First-principles data

compound; space group; functional; result
Ni5PtSe8; F-43m; r²SCAN; "shortest Ni–Se distance 2.32 Å; shortest Pt–Se distance 2.41 Å"
Zr4Rh; I4/m; r²SCAN; shortest Zr–Rh distance 2.85 Å
tetragonal Rh5 Si1 Ti1; P4/mmm, tetragonal; r²SCAN; "shortest Rh–Si distance 2.40 Å; shortest Rh–Rh bond length 2.69 Å; shortest Ti–Rh distance 2.69 Å"
orthorhombic Hf1 Pd6 Sc5; Immm, orthorhombic; r²SCAN; "shortest Hf–Pd distance 2.79 Å; shortest Sc–Pd distance 2.83 Å"
TbBr3; P63/mmc; r2SCAN+rVV10; shortest Tb–Br distance 2.82 Å
rhombohedral Ag6 Ba12 Ir1; R-3, rhombohedral; r²SCAN; "shortest Ba–Ir distance 3.03 Å; shortest Ba–Ag distance 3.27 Å"
monoclinic Al1 Fr3 Ge2 O7; C2/c, monoclinic; r²SCAN; "shortest Ge–O distance 1.71 Å; shortest Al–O distance 1.75 Å; shortest Fr–O distance 3.01 Å"
triclinic C₁₆H₁₈Cu₃N₂O₁₈P₄; P-1, triclinic; r2SCAN+rVV10; shortest Cu–O distance 1.91 Å
hexagonal ordered Mg₀.₅Zn₁.₅Ni; P6/mmm, hexagonal; r²SCAN; "shortest Ni–Zn distance 2.39 Å; shortest Mg–Ni distance 2.70 Å"
tetragonal Mo1 Ru3 Zr4; P4/mmm, tetragonal; r²SCAN; "shortest Zr–Ru distance 2.80 Å; shortest Zr–Mo distance 2.86 Å"
C8H12O6P2; P21/c; r2SCAN+rVV10; "shortest H–O distance 1.01 Å; shortest C–H distance 1.08 Å; shortest C–C bond length 1.39 Å; shortest P–O distance 1.50 Å"
CePr3N4; Cmmm; r²SCAN; "shortest Ce–N distance 2.51 Å; shortest Pr–N distance 2.58 Å"
monoclinic Ac1 Cu1 S2; P2₁/c, monoclinic; r²SCAN; "shortest Cu–S distance 2.26 Å; shortest Ac–S distance 3.01 Å"
monoclinic Ag1 S3 Sn1 Y1; P2₁/m, monoclinic; r²SCAN; "shortest Ag–S distance 2.51 Å; shortest Y–S distance 2.66 Å; shortest Sn–S distance 2.76 Å"
monoclinic Co1 O4 Sr1 Y1; C2, monoclinic; r2SCAN+U; "shortest Co–O distance 1.88 Å; shortest Y–O distance 2.26 Å; shortest Sr–O distance 2.37 Å"
tetragonal B2 Fe5 Hf2 Ta1; P4/mbm, tetragonal; r²SCAN; "shortest Fe–B distance 2.10 Å; shortest Ta–Fe distance 2.55 Å; shortest Hf–B distance 2.56 Å"
orthorhombic Ni3 Pt1 Si4; Pmm2, orthorhombic; r²SCAN; "shortest Ni–Si distance 2.33 Å; shortest Pt–Si distance 2.37 Å"
rhombohedral Cl6 Na3 Yb1; R3, rhombohedral; r2SCAN+rVV10; "shortest Yb–Cl distance 2.59 Å; shortest Na–Cl distance 2.72 Å"
tetragonal Cr1 Ni14 Pt1; P4/mmm, tetragonal; r²SCAN; "shortest Ni–Ni bond length 2.45 Å; shortest Cr–Ni distance 2.50 Å; shortest Ni–Pt distance 2.50 Å"
hexagonal Au1 Cu4 Zn1; P6/mmm, hexagonal; r²SCAN; "shortest Cu–Cu bond length 2.41 Å; shortest Au–Zn distance 2.57 Å"
NaZn13-type LaCu₁₃; -; r²SCAN; "shortest Cu–Cu bond length 2.45 Å; shortest La–Cu distance 3.35 Å"
triclinic Ba1 Cu2 O8 P2; P-1, triclinic; r²SCAN; "shortest P–O distance 1.51 Å; shortest Cu–O distance 1.92 Å; shortest Ba–O distance 2.78 Å"
cubic Mn1 Mo1 Ta1 Ti1; F-43m, cubic; r²SCAN; "shortest Ta–Mn distance 2.72 Å; shortest Ta–Mo distance 2.72 Å; shortest Ti–Mo distance 2.72 Å"
rhombohedral Ce3 Rb4 Sc1 Se8; R-3m, rhombohedral; r2SCAN+rVV10; "shortest Sc–Se distance 2.80 Å; shortest Ce–Se distance 2.97 Å; shortest Rb–Se distance 3.39 Å"